Calculated properties

Q: What does r²SCAN give for Sc4CoC2O [P6_3/mmc] (without spin polarization)?
A: The mass density is 4.34 g/cm3, the crystal binding energy relative to isolated atoms is 5.98 eV per atom and the DOS at the Fermi level is 0.263 per eV per atom.

Q: What does optB86b-vdW give for LiRhSe2 [P-3m1]?
A: The mass density is 6.23 g/cm3 and the E_compound − E_competing phases is -10 meV per atom.

Q: What does r²SCAN give for SiO2 (silicon(IV) oxide) [I-42d]?
A: The mass density is 2.23 g/cm3, the E_compound − E_competing phases is 6 meV per atom and the crystal binding energy relative to isolated atoms is 6.47 eV per atom.
In experiments on SiO2 (amorphous, fused quartz fiber), the density is 2.2 g/cm³. In experiments on SiO2 (phase not stated), the cohesive energy is 1861.3 kJ/mol (atomization enthalpy from thermochemical formation enthalpies).

Task: estimate the r²SCAN result for ScV2H7 [Cmcm].
Answer: mass density 3.86 g/cm3, E_compound − E_competing phases 53 meV per atom, crystal binding energy relative to isolated atoms 3.33 eV per atom and DOS at the Fermi level 0.22 per eV per atom

Task: estimate the GGA-PBE result for CsFeO2 [Pnma].
Answer: mass density 4.84 g/cm3, E_compound − E_competing phases -142 meV per atom and crystal binding energy relative to isolated atoms 4.47 eV per atom

Q: What does GGA-PBEsol give for Ag5V2Se8 [P-42m]?
A: The mass density is 5.25 g/cm3 and the DOS at the Fermi level is 0.35 per eV per atom.

Task: estimate the r²SCAN result for MnNiGe [R3m].
Answer: mass density 7.43 g/cm3, E_compound − E_competing phases 58 meV per atom, crystal binding energy relative to isolated atoms 4.20 eV per atom and DOS at the Fermi level 0.43 per eV per atom

Q: What does r²SCAN give for thortveitite-type nickel diarsenate?
A: The mass density is 4.97 g/cm3 and the crystal binding energy relative to isolated atoms is 4.45 eV per atom.

Task: estimate the r²SCAN result for CaRu2As2 [I4/mmm].
Answer: mass density 7.19 g/cm3, E_compound − E_competing phases -85 meV per atom, crystal binding energy relative to isolated atoms 4.82 eV per atom and DOS at the Fermi level 0.27 per eV per atom

Q: What does r²SCAN give for CsNi2Te2 [I4/mmm]?
A: The mass density is 6.30 g/cm3, the E_compound − E_competing phases is 39 meV per atom, the crystal binding energy relative to isolated atoms is 3.38 eV per atom and the DOS at the Fermi level is 0.36 per eV per atom.

Task: estimate the r2SCAN+U result for Li5Fe3F12 [P1].
Answer: mass density 3.42 g/cm3 and E_compound − E_competing phases 29 meV per atom

Q: What does vdW-DF3-opt2 give for MgTeO3 (magnesium tellurite) [R-3]?
A: The mass density is 4.55 g/cm3 and the E_compound − E_competing phases is 31 meV per atom.